1. fcc Rh Σ3(111)[1-10] symmetric tilt GB (coherent twin) with Ni solute, replacing Rh, 3.2 solute atoms per nm²: r²SCAN + Landauer transport (remark: this method missed its lab check on pure metals' clean boundaries; what a magnetic solute adds depends strongly on the functional; the functionals differ on the solute's moment; may not be converged) solute-induced increase in specific grain boundary resistance 0.0909 fΩ m², AR 0.165 fΩ m², mean probability of electron backscattering at the interface 26.7 %, ballistic Landauer conductance per unit area 1.622 ×10¹⁵ S/m²
2. Mg in fcc Cu (at the Σ7 (321)[-111] STGB), replacing Cu, 1.05 solute atoms per nm²: r²SCAN + Landauer transport (remark: this method missed its lab check on pure metals' clean boundaries; may not be converged) solute-induced increase in specific grain boundary resistance -0.016 fΩ m², AR 0.141 fΩ m², mean probability of electron backscattering at the interface 13.9 %, ballistic Landauer conductance per unit area 0.9854 ×10¹⁵ S/m²